First-principles data

Task: estimate the PBEsol result for VNiGe [P2_1/m].
Answer: K_0 192 GPa

Q: What does PBEsol give for MgAg2TiSe4 [I-4]?
A: The K_0 is 55 GPa.

Task: estimate the PBEsol result for Mg2Pd8Zn [P4/mmm].
Answer: K_0 147 GPa

Task: estimate the PBEsol result for Hf4Ti2PdSb [Pm].
Answer: K_0 130 GPa

Task: estimate the PBEsol result for MgNi5P2 [Immm].
Answer: K_0 165 GPa

Task: estimate the MACE-MPA-0 (machine-learned potential) result for HfNbPt2Ge2 [Pmn2_1].
Answer: K_0 205 GPa

Q: What does PET-OMat-S (machine-learned potential) give for ZrAuIn [P-62m]?
A: The K_0 is 111 GPa.

Q: What does EAM (force field) give for FeCo3Ni2 [P-1]?
A: The K_0 is 168 GPa.

Task: estimate the PET-OMAD-S (machine-learned potential) result for LaGaAl3 [I4mm].
Answer: K_0 69 GPa

Task: estimate the PBEsol result for Hf4SiC2 [Cmcm].
Answer: K_0 186 GPa

Task: estimate the PET-OMat-S (machine-learned potential) result for Nb5Mo4Al [P4/mmm].
Answer: K_0 188 GPa

Q: What does PBEsol give for ZrMoO4 [I4_1/amd]?
A: The K_0 is 272 GPa.

Q: What does PET-OMat-S (machine-learned potential) give for Y4Co4InGa [P4/m]?
A: The K_0 is 82 GPa.

Q: What does PET-MAD-S 1.6+D3(BJ) (machine-learned potential) give for Cu3AgZn2Si2S8 [C2]?
A: The K_0 is 80 GPa.

Q: What does MACE-MPA-0 (machine-learned potential) give for Mg3ZrCu4 [R-3m]?
A: The K_0 is 75 GPa.

Task: estimate the rVV10 result for TaMoS3Te [P2/m].
Answer: K_0 48 GPa